formula & symmetry & method & result \\
\hline
NbWCSi & Pmm2 & DFT (PBEsol) & ΔEf -0.11 eV per atom \\
PdPtSi2 & Pm & SCAN & electronic density of states near the Fermi level (within about 0.4 eV) 0.236 states/eV per atom \\